* amorphous In-Ga-Zn oxide (In:Ga:Zn = 1:4:1), Zn atom (bonded to 4 O; 3.00 Å from the defect) at an O vacancy with one H 3.1 Å away (charge -1; as H on metal; the missing O was bonded to 3 Ga; the metals nearest to the vacant site are Ga at 1.6 Å, Ga at 2.3 Å, Ga at 2.6 Å, Ga at 3.0 Å and Zn at 3.2 Å): r²SCAN (remark: not checked against measurements; a learned potential made the glass; it may ionize in a larger cell; metals trap two of the electrons, and in HSE06 such forms are almost never as stable as charge +1; includes a lasting rearrangement of the glass; without the cell's charged background, about 0.2 eV higher per unit of positive charge; with the core hole its sign may differ) ΔE<sub>B</sub>(Zn 1s, initial state) with respect to the pristine-film Zn average -0.06 eV, initial-state Zn 1s core-level shift (CLS) from the same atom's binding energy in the pristine structure 0.19 eV
* In-Ga-Zn oxide (amorphous, 2:1:3 metal atomic ratio), Zn atom (bonded to 4 O; 2.99 Å from the defect) at an O vacancy holding one H (charge -1; as H on metal; the missing O was bonded to 2 In, 1 Ga and 1 Zn; nearest metals In at 1.8 Å, In at 2.2 Å, Ga at 2.4 Å, Zn at 2.8 Å and Zn at 3.4 Å): r²SCAN (remark: not checked against measurements; a learned potential made the glass; it may ionize in a larger cell; metals trap two of the electrons, and in HSE06 such forms are almost never as stable as charge +1; includes a lasting rearrangement of the glass; without the cell's charged background, about 0.2 eV higher per unit of positive charge; with the core hole its sign may differ) ΔE<sub>B</sub>(Zn 1s, initial state) with respect to the pristine-film Zn average 0.49 eV, initial-state Zn 1s core-level shift (CLS) from the same atom's binding energy in the pristine structure 0.10 eV
* amorphous Ga-Zn oxide (Ga:Zn = 1:2), Zn atom (bonded to 4 O; 3.92 Å from the defect) at an O vacancy (charge +2; the missing O was bonded to 1 Ga and 3 Zn; nearest metals Zn at 2.1 Å, Zn at 2.3 Å, Zn at 2.5 Å, Ga at 3.1 Å and Zn at 3.3 Å): r²SCAN (remark: not checked against measurements; a learned potential made the glass; includes a lasting rearrangement of the glass; without the cell's charged background, about 0.2 eV higher per unit of positive charge; with the core hole its sign may differ) ΔE<sub>B</sub>(Zn 1s, initial state) with respect to the pristine-film Zn average 0.21 eV, initial-state Zn 1s core-level shift (CLS) from the same atom's binding energy in the pristine structure 0.18 eV
* amorphous InGaZnO4 of low density (5.53 g/cm³), Zn atom (neighbours O at 1.87, 1.94, 2.09 and 2.10 Å; nearest metal Zn at 2.85 Å; 2.52 Å from the defect) at interstitial H (charge +1; as a hydroxyl; nearest metals Ga at 2.3 Å, Zn at 2.4 Å, Zn at 2.5 Å, Zn at 2.5 Å and Ga at 2.9 Å): r²SCAN (remark: not checked against measurements; a learned potential made the glass; without the cell's charged background, about 0.2 eV higher per unit of positive charge; with the core hole its sign may differ) ΔE<sub>B</sub>(Zn 1s, initial state) with respect to the pristine-film Zn average 0.39 eV, initial-state Zn 1s core-level shift (CLS) from the same atom's binding energy in the pristine structure 0.63 eV